Formula & Space group & Method & Heat of formation [eV/atom] \\
\hline
Y2ScInN4 & P2/m & DFT-LDA & -1.65 \\